Simulation summary

Task: estimate the r2SCAN+rVV10 result for CeK2Br4F2 in C2/m.
Answer: per-atom electron population of the occupied Br(4p) states 5.4, normalized first moment of the occupied Br 4p projected density of states about the VBM -1.33 eV, per-atom electron population of the occupied F(2p) states 5.4 and normalized first moment of the occupied F 2p projected density of states about the VBM -3.68 eV

Task: estimate the r2SCAN result for Sr2Ag3Al4Sn in P-4m2.
Answer: per-atom electron population of the occupied Sn(5p) states 3.0 and band center ε_5p − EF of occupied Sn states -3.40 eV

Q: What does r2SCAN give for AlIn2Pd2 in P-3m1?
A: The per-atom electron population of the occupied Al(3p) states is 2.0 and the band center ε_3p − EF of occupied Al states is -3.82 eV.

Task: estimate the r2SCAN result for Sn5In4Mg4 in I4/m.
Answer: per-atom electron population of the occupied In(5s) states 1.4, band center ε_5s − EF of occupied In states -4.95 eV, per-atom electron population of the occupied In(5p) states 2.1, band center ε_5p − EF of occupied In states -3.69 eV, per-atom electron population of the occupied Sn(5s) states 1.7 and band center ε_5s − EF of occupied Sn states -6.81 eV

Q: What does r2SCAN give for Ga2Au2HfLa in P-6m2?
A: The per-atom electron population of the occupied La(5d) states is 2.1, the band center ε_5d − EF of occupied La states is -2.09 eV, the per-atom electron population of the occupied La(4f) states is 0.1, the band center ε_4f − EF of occupied La states is -1.79 eV, the per-atom electron population of the occupied Hf(5d) states is 3.0 and the band center ε_5d − EF of occupied Hf states is -2.75 eV.

Task: estimate the r2SCAN result for In2Pd3As in Cmcm.
Answer: per-atom electron population of the occupied As(4s) states 1.6, band center ε_4s − EF of occupied As states -11.72 eV, per-atom electron population of the occupied As(4p) states 3.5 and band center ε_4p − EF of occupied As states -4.12 eV

Q: What does r2SCAN give for Pt2AgIn2 in P4/mbm?
A: The per-atom electron population of the occupied In(5p) states is 2.2 and the band center ε_5p − EF of occupied In states is -3.85 eV.

Q: What does r2SCAN give for GaAuTi in F-43m?
A: The per-atom electron population of the occupied Ga(4p) states is 2.7 and the normalized first moment of the occupied Ga 4p projected density of states about the VBM is -2.38 eV.

Task: estimate the r2SCAN+rVV10 result for ZnCu2GeTe3S in Cm.
Answer: per-atom electron population of the occupied Ge(4p) states 2.4, per-atom electron population of the occupied Te(5s) states 1.8, band center ε_5s − EF of occupied Te states -11.94 eV, per-atom electron population of the occupied Te(5p) states 4.6, band center ε_5p − EF of occupied Te states -3.45 eV and per-atom electron population of the occupied S(3p) states 4.8

Q: What does r2SCAN give for ZnCo2Zr in P4/mmm?
A: The per-atom electron population of the occupied Zr(4d) states is 3.5, the band center ε_4d − EF of occupied Zr states is -2.68 eV, the per-atom electron population of the occupied Co(3d) states is 7.9, the band center ε_3d − EF of occupied Co states is -2.07 eV, the per-atom electron population of the occupied Zn(3d) states is 9.9 and the band center ε_3d − EF of occupied Zn states is -7.21 eV.

Q: What does r2SCAN+rVV10 give for MgPbRb2Br6 in P2_1/c?
A: The per-atom electron population of the occupied Rb(4p) states is 6.0, the normalized first moment of the occupied Rb 4p projected density of states about the VBM is -9.23 eV, the per-atom electron population of the occupied Pb(6s) states is 2.0, the normalized first moment of the occupied Pb 6s projected density of states about the VBM is -6.22 eV, the per-atom electron population of the occupied Pb(6p) states is 1.4 and the per-atom electron population of the occupied Br(4p) states is 5.6.

Task: estimate the r2SCAN+rVV10 result for C17H16ClCuN3O2 in P21.
Answer: per-atom electron population of the occupied C(2p) states 2.7, normalized first moment of the occupied C 2p projected density of states about the VBM -5.35 eV, per-atom electron population of the occupied O(2p) states 4.7, normalized first moment of the occupied O 2p projected density of states about the VBM -4.23 eV, per-atom electron population of the occupied Cl(3p) states 5.7 and normalized first moment of the occupied Cl 3p projected density of states about the VBM -1.80 eV

Q: What does r2SCAN give for Ni9GaB8 in Cmcm?
A: The per-atom electron population of the occupied Ni(3d) states is 8.8, the band center ε_3d − EF of occupied Ni states is -2.51 eV, the per-atom electron population of the occupied Ga(4s) states is 1.3, the band center ε_4s − EF of occupied Ga states is -7.46 eV, the per-atom electron population of the occupied Ga(4p) states is 2.3 and the band center ε_4p − EF of occupied Ga states is -4.34 eV.

Task: estimate the r2SCAN result for Cu4CsS3 in P4/mmm.
Answer: per-atom electron population of the occupied Cs(5p) states 6.0, band center ε_5p − EF of occupied Cs states -9.13 eV, per-atom electron population of the occupied Cu(3d) states 9.7, band center ε_3d − EF of occupied Cu states -2.36 eV, per-atom electron population of the occupied S(3p) states 5.0 and band center ε_3p − EF of occupied S states -4.08 eV

Task: estimate the r2SCAN result for InCu4Mg in F-43m.
Answer: per-atom electron population of the occupied Cu(3d) states 9.8, band center ε_3d − EF of occupied Cu states -3.01 eV, per-atom electron population of the occupied In(5s) states 1.4, band center ε_5s − EF of occupied In states -5.93 eV, per-atom electron population of the occupied In(5p) states 3.1 and band center ε_5p − EF of occupied In states -3.26 eV

Q: What does r2SCAN give for ZrRbCsF6 in P-31c?
A: The per-atom electron population of the occupied Cs(5p) states is 6.0, the normalized first moment of the occupied Cs 5p projected density of states about the VBM is -3.92 eV, the per-atom electron population of the occupied Rb(4p) states is 6.0, the normalized first moment of the occupied Rb 4p projected density of states about the VBM is -6.44 eV, the per-atom electron population of the occupied Zr(4d) states is 1.5 and the normalized first moment of the occupied Zr 4d projected density of states about the VBM is -1.78 eV.

Task: estimate the r2SCAN result for Al12Au7La2 in P-3.
Answer: per-atom electron population of the occupied Al(3p) states 2.2 and band center ε_3p − EF of occupied Al states -3.87 eV

Q: What does r2SCAN+rVV10 give for GdRbSiSe4 in P2_1?
A: The per-atom electron population of the occupied Se(4p) states is 4.7 and the normalized first moment of the occupied Se 4p projected density of states about the VBM is -1.83 eV.

Task: estimate the r2SCAN+U result for Cu3TlNa4F12 in Im-3.
Answer: per-atom electron population of the occupied F(2p) states 5.6 and band center ε_2p − EF of occupied F states -2.56 eV

Q: What does r2SCAN+rVV10 give for C10H8CoN6O4S2 in P-1?
A: The per-atom electron population of the occupied Co(3d) states is 7.2, the normalized first moment of the occupied Co 3d projected density of states about the VBM is -2.28 eV, the per-atom electron population of the occupied C(2p) states is 2.4, the normalized first moment of the occupied C 2p projected density of states about the VBM is -6.36 eV, the per-atom electron population of the occupied O(2p) states is 4.5 and the normalized first moment of the occupied O 2p projected density of states about the VBM is -4.56 eV.

Q: What does r2SCAN give for InZr4GeN2 in P-6m2?
A: The per-atom electron population of the occupied Ge(4s) states is 1.4, the band center ε_4s − EF of occupied Ge states is -8.93 eV, the per-atom electron population of the occupied Ge(4p) states is 2.8, the band center ε_4p − EF of occupied Ge states is -3.07 eV, the per-atom electron population of the occupied N(2p) states is 4.0 and the band center ε_2p − EF of occupied N states is -5.52 eV.

Task: estimate the r2SCAN result for Sn3PdSr3Ge2 in P-62m.
Answer: per-atom electron population of the occupied Ge(4s) states 1.7, band center ε_4s − EF of occupied Ge states -8.13 eV, per-atom electron population of the occupied Ge(4p) states 3.4 and band center ε_4p − EF of occupied Ge states -2.05 eV

Task: estimate the r2SCAN+rVV10 result for ThIn2PbBr8 in P2/m.
Answer: per-atom electron population of the occupied Th(6d) states 2.1, per-atom electron population of the occupied Th(5f) states 0.6, normalized first moment of the occupied Th 5f projected density of states about the VBM -2.35 eV, per-atom electron population of the occupied Br(4p) states 5.3 and normalized first moment of the occupied Br 4p projected density of states about the VBM -2.64 eV

Task: estimate the r2SCAN result for Ni2CaSrP2 in P-3m1.
Answer: per-atom electron population of the occupied Ni(3d) states 9.0, band center ε_3d − EF of occupied Ni states -1.69 eV, per-atom electron population of the occupied P(3p) states 4.4 and band center ε_3p − EF of occupied P states -3.24 eV